Simulation summary

α-Pt2Si, In_{Pt}, on 1 of 16 sublattice sites | mBEEF | mean density of states in a window of roughly ±0.4 eV centred on EF 0.316 states/eV per atom
CuAgNiCo in Pmm2, Cd_{Ag}, on 1 of 8 sublattice sites | r²SCAN+rVV10 (remark: doubtful: it includes the strain energy of another functional's geometry) | substitution energy E_sub -0.36 eV
triclinic CuWO4 in P-1, Y substituting for W, 1 in 4 | HSE06 (remark: not the ground state) | substitution energy E_sub 3.29 eV
LaZn2GaGe in Cmme, Sb substituting for Ge, 1 in 6 | PBEsol | substitution energy E_sub 0.54 eV
AlCl3 in R-3, 2D sheet, N = 4 layers | rVV10 | energy of cleavage 0.26 J/m²
TiAs in P213 | PBEsol+DMFT | largest long-lived d-shell local moment in the paramagnetic state 0.120 μ_B | largest unscreened (instantaneous) d-shell local moment 1.621 μ_B | quasiparticle mass renormalisation 1.164
FeB-type TiSi in Pnma, Cd substituting for Si, 1 in 16 | r²SCAN | mean density of states in a window of roughly ±0.4 eV centred on EF 0.446 states/eV per atom
In3Mg2(0001) in R-3m, 12.2 Å slab | r²SCAN+rVV10 | surface energy per unit area 0.72 J/m²
infinite-layer CuSrO2, Ca_{Sr}, on 1 of 8 sublattice sites | PBEsol | substitution energy E_sub -0.16 eV
BaCeN2 in P63/mmc, neutral Ce vacancy, 32-atom cell | r²SCAN | total magnetic moment per cell 3.999 μ_B | maximum local spin moment 0.381 μ_B
Pd3Pt3Ge2Si in P-6 | r²SCAN | unit-cell parameter a 6.508 Å | c-axis length 3.702 Å
PtSnTiSe6 in P312, 2D sheet, N = 4 layers | r²SCAN+rVV10 | EA 5.49 eV
ScSeS(001) in C2/m, 15.1 Å slab | PET-OMAD-S (machine-learned potential) | surface energy per unit area 0.37 J/m²
Pt2YMg(110) in Fm-3m, 9.4 Å slab | r²SCAN | surface energy per unit area 1.08 J/m²
WBa2O3F4 in Cc, H_{O} (site 2 of 3), on 1 of 12 sublattice sites | r²SCAN+D3(BJ)-ATM | total magnetic moment per cell 1 μ_B | maximum local spin moment 0.372 μ_B
KCu2TaSe4 in Pm, neutral Ar interstitial, 32-atom cell, from the pure elements | r²SCAN | defect formation energy 1.03 eV
InZnVF6 in P312 | r²SCAN | heat of formation -2.66 eV/atom
Al3GaBAs5(010) in Imm2, 7.7 Å slab | HSE06 | surface energy per unit area 0.73 J/m²
Y3AgIn5 in P31m, neutral Y vacancy, 27-atom cell | r²SCAN+SOC | mean density of states in a window of roughly ±0.4 eV centred on EF 0.384 states/eV per atom
SrBaSi(100) in Pnma, 16.8 Å slab | r²SCAN+SOC | EA 1.46 eV
Pd2In3 in P-3m1, Nb substituting for Pd, 1 in 12 | mBEEF | mean density of states in a window of roughly ±0.4 eV centred on EF 0.358 states/eV per atom
NiIrTiSc in F-43m, Pt_{Ni}, on 1 of 8 sublattice sites | r²SCAN | mean density of states in a window of roughly ±0.4 eV centred on EF 0.832 states/eV per atom
SnIn3Cu8 in Cm, N_{i}^×, 36-atom cell, μi = μi(pure element) | BEEF-vdW (remark: doubtful: it includes the strain energy of another functional's geometry) | defect formation energy 2.99 eV
SnZrHf(100) in P4/nmm, 6.1 Å slab | N12 | work function 3.49 eV